Computed values

At the r2SCAN+rVV10 level, a-Sb<sub>24</sub>Te<sub>16</sub>Se<sub>39</sub>S<sub>21</sub> (at.%) shows a mean number of nearest neighbours of 2.355 and a formation energy E<sub>f</sub> of -0.074 eV atom⁻¹.
At the r2SCAN with HSE06 band edges level, vanadium replacing Hf in Hf<sub>3</sub>GeO<sub>8</sub> in I-42m (Wyckoff 4d, x = 0, y = 0.5, z = 0.25) shows a transition level ε(+/0) measured from the VBM of 2.60 eV, a transition level ε(+/0) measured down from the CBM of 3.79 eV, a transition level ε(0/−) measured from the VBM of 3.19 eV, a transition level ε(0/−) measured down from the CBM of 3.19 eV, a transition level ε(−/2−) measured from the VBM of 5.03 eV and a transition level ε(−/2−) measured down from the CBM of 1.35 eV.